the reaction Ru(acac)2(CO)2* → Ru(CH3C(O)CC(CH3)O)(acac)(CO)2* + H* on Al-terminated RuAl(100) precovered with 1.9 acac per nm², 1.61 nm² cell, acac: acetylacetonate
functional: rev-vdW-DF2
zero-point energy correction to the forward activation energy: -0.20 eV

initially bare Mo(100), then modified (added N: 7.6 per nm²), recoil ejection of Mo from the surface, kick along the outward normal to the Mo atom, which has 9 Mo-Mo and 4 Mo-N bonds to the surface and lies 0.35 Å below the highest atom, 0.79 nm² cell at 0 K
functional: PBEsol on r2SCAN geometries
remark: the same calculation in r2SCAN missed its lab check on differences between elements' cohesive energies
energy cost of removing a neutral molybdenum atom with all atomic positions fixed: 9.23 eV